First-principles data

W substituting for Ga near the a-Al2O3/a-InGa3Zn2O8 interface, distance from interface 1 into the amorphous InGa3Zn2O8: 6.3 Å by HISS (remark: one site in one model; the glass itself may hold the carrier; the same calculation in HSE06 missed its lab check) -> trap energy ET − EV for the +2/+1 transition, with respect to the a-InGa3Zn2O8 valence band 3.40 eV
W on Ga's site with added H near the interface of amorphous HfO2 on amorphous InGa3Zn2O8, 1.5 Å into the amorphous InGa3Zn2O8 from interface 1 by DFT-HSE06 (remark: one site in one model; one charge is only metastable; the glass itself may hold the carrier; includes a wider rearrangement of the stack; this method missed its lab check) -> trap energy ET − EV for the +4/+3 transition, with respect to the a-InGa3Zn2O8 valence band 3.33 eV, trap energy ET − EV for the +3/+1 transition, with respect to the a-InGa3Zn2O8 valence band 3.68 eV, trap energy ET − EV for the +2/+1 transition, with respect to the a-InGa3Zn2O8 valence band 3.39 eV